Computed values

formula & case & method & remark & result \\
\hline
near-interface Ga vacancy, Al2SiO5 on (0001) GaN & 1.5 Å into the GaN from interface 2, the N face, (000-1), of GaN against Al2SiO5, at a site bonded to 4 N & r2SCAN & one site in one model; the defect moves or rebonds away from this site; includes a wider rearrangement of the stack; not converged with the cell's size; the same calculation in HSE06 missed its lab check & (+3/+2) charge transition level above the VBM of GaN 0.74 eV \\
interstitial H near the interface of Si3N4 on the polar faces of GaN & 3.7 Å into the GaN from interface 1, the Ga face, (0001), of GaN against Si3N4, bonded to 1 N at charge +1, bonded to 2 Ga at charge -1 & HSE06 & one site in one model; one charge is only metastable; the H stays a proton, with its electrons on the stack's own atoms; this method missed its lab check & (+1/0) charge transition level above the VBM of GaN 3.27 eV; thermodynamic transition level (+1/0), energy below the conduction band edge of GaN -0.06 eV; Et − Ev (+1/0), a-Si3N4 2.71 eV; depth of the (+1/0) defect level below the conduction band edge of amorphous Si3N4 1.73 eV \\
C replacing Ga near the interface between an Al2O3 overlayer and GaN(0001) & 1.3 Å into the GaN from interface 1, the Ga face, (0001), of GaN against Al2O3 & HSE06 & one site in one model; one charge is only metastable; includes a wider rearrangement of the stack; this method missed its lab check & (0/-3) charge transition level above the VBM of GaN 3.33 eV; (-1/-2) charge transition level above the VBM of GaN 3.50 eV \\
V_Ga near the interface of SiO2 on the polar faces of GaN & 3.9 Å into the GaN from interface 2, the N face, (000-1), of GaN against SiO2, at a site bonded to 4 N & TASK & one site in one model; a metastable level in HSE06; the defect moves or rebonds away from this site; the same calculation in HSE06 missed its lab check & (+1/0) charge transition level above the VBM of GaN 0.06 eV \\